Simulation summary

antipolar o-Hf0.5Zr0.5O2 (Pbca) with 3.12% Sr cation substitution compensated by 1.56% vacancies on the O sublattice, on a (001) polar-phase template at -3% epitaxial strain, in its own energetically favored orientation, one Zr16Hf15SrO63 quasirandom configuration
functional: r2SCAN
remark: not checked against measurements
energy relative to the polar o-phase (Pca2_1) film: -83.4 meV per formula unit

antipolar orthorhombic (Pbca) HfO2 with Sr on 3.12% of the cation sites and compensating vacancies on 1.56% of the O sites, clamped to the polar phase's (001) plane at +2% biaxial strain, in its own lowest orientation, one quasi-random Hf31SrO63 cell
functional: HSE06 on r²SCAN+rVV10 geometries
remark: not checked against measurements
energy relative to the polar o-phase (Pca2_1) film: -21.2 meV per formula unit

antipolar o-HfO2 (Pbca) with 6.25% In cation substitution compensated by 1.56% vacancies on the O sublattice, on a (001) polar-phase template at 0% epitaxial strain, in its own energetically favored orientation, one Hf30In2O63 quasirandom configuration
functional: r2SCAN
remark: not checked against measurements
energy relative to the polar o-phase (Pca2_1) film: -11.3 meV per formula unit

antipolar orthorhombic (Pbca) HfO2 with Sr on 6.25% of the cation sites and compensating vacancies on 3.12% of the O sites, clamped to the polar phase's (111) plane at 0% biaxial strain, in its own lowest orientation, one quasi-random Hf30Sr2O62 cell
functional: HSE06 on r²SCAN+rVV10 geometries
remark: not checked against measurements
energy relative to the polar o-phase (Pca2_1) film: -25.1 meV per formula unit

tetragonal (P42/nmc) HfO2 with N on 3.12% of the anion sites and compensating vacancies on 1.56% of the O sites, clamped to the polar phase's (001) plane at 0% biaxial strain, in its own lowest orientation, Hf32O61N2 cell
functional: r2SCAN
remark: the same calculation in r2SCAN+rVV10 missed its lab check; the tetragonal cell is distorted, and is tetragonal only on average
energy relative to the polar o-phase (Pca2_1) film: 59.8 meV per formula unit

baddeleyite-type (P21/c) Hf0.5Zr0.5O2 with 1.56% of O sites left empty and no charge compensation of the vacancies, on a (111) polar-phase template at -2% epitaxial strain, in its own energetically favored orientation, one Hf16Zr16O63 quasirandom configuration
functional: LDA
remark: not checked against measurements; the monoclinic phase is strongly distorted
energy relative to the polar o-phase (Pca2_1) film: 23.6 meV per formula unit

antipolar orthorhombic (Pbca) ZrO2, clamped to the polar phase's (011) plane at -2% biaxial strain, in its own lowest orientation
functional: LDA
remark: not checked against measurements
energy relative to the polar o-phase (Pca2_1) film: -15.6 meV per formula unit

polar orthorhombic (Pca21) HfO2 with Ba on 6.25% of the cation sites and compensating vacancies on 3.12% of the O sites, clamped to the polar phase's (001) plane at -2% biaxial strain, in its own lowest orientation, one quasi-random Hf30Ba2O62 cell
functional: PBEsol
remark: not checked against measurements
energy relative to the polar o-phase (Pca2_1) film: -21.7 meV per formula unit